Calculated properties

RPBE+D3 gives 8H-zinc monosulfide in P6_3mc, No. 186 (biaxially strained by -1.5% in the (10-10) plane) a reciprocal of the direction-averaged inverse hole effective mass of 0.415 m_0. Measurements on unstrained ZnS (phase not stated) find a hole mass of 0.57 m_e (average weighted mass).